Computed values

Calculations on the elementary step CHCHCH* + * → C$_2$H$_2$* + CH* on Ni(111) with RPBE//rev-vdW-DF2 (remark: not checked against measurements) yield a surface reaction energy ΔE, each adsorbate in its own cell of -0.25 eV.
With r²SCAN+rVV10, we obtain for the reaction La-O + HF → La-F + H-O of one molecule with one La-O bond in La$_2$Si$_2$O$_7$ glass (arithmetic mean across 3 typical bonds) (remark: this method missed its lab check on reaction energies; a learned potential made the glass; the search is unsure in glasses with a metal; many such bonds gave no path) an overall reaction energy from the free gas molecule and guest-free glass to the product (negative if downhill) of -0.76 eV.
With optB88-vdW//r²SCAN+rVV10, we obtain for the reaction OH* + Si(nBu)(OH)3 → C4H11O3Si* + H2O (Si(nBu)(OH)3 = butyltrihydroxysilane) on amorphous SiO$_2$ film surface with an areal OH density of 4.1/nm² (simulation cell cross-section 1.45 nm²) (remark: not checked against measurements; one patch of a glass that a learned potential made; the reference surface relaxed to a lower form; the slab has a lower form) a reaction energy to the adsorbed products, relative to the separated reactants of -0.95 eV, an overall energy change of reaction from isolated reactants to isolated products of -0.68 eV and a reaction energy for desorption of the gaseous product of 0.27 eV.
Calculations on the reaction CH2C(C)O* → CHC(C)O* + H* on Mo(110) with rev-vdW-DF2 (remark: not checked against measurements) yield a surface reaction energy ΔE, each adsorbate in its own cell of 0.09 eV.
With rev-vdW-DF2, we obtain for the reaction CN* → C* + N* on Si-terminated IrSi(011) (axes b < a < c) (remark: not checked against measurements) a surface reaction energy ΔE, each adsorbate in its own cell of 2.08 eV.
With optB88-vdW//rev-vdW-DF2, we obtain for the H$_2$* + Br* → HBr* + H* step on the Si-terminated (10-12) facet of TaSi$_2$ (remark: not checked against measurements) a surface reaction energy ΔE, each adsorbate in its own cell of 0.92 eV.
With rev-vdW-DF2//r²SCAN+rVV10, we obtain for the reaction Cl* + H* → HCl(g) (recombinative desorption) at neighbouring atoms of two dimers in one row (Ge-Cl and Ge-H) on otherwise H-passivated Si(001)-2×1 surface with Ge as the topmost atomic layer (periodic surface cell, 2.36 nm²) (remark: not checked against measurements) a reaction energy including product desorption of 2.24 eV.
Calculations on the etch step *AlH + *H → AlH2(g) (the Al is an adatom, and takes H from the terrace) on Al(111) with 8.2 H/nm² on the terrace (1.10 nm^2 surface supercell) with r²SCAN+rVV10 (remark: not checked against measurements) yield an E$_{rxn}$ to the adsorbed product state of -0.35 eV and an E(adsorbed product, lowest form found) − E(reactant state) of -0.53 eV.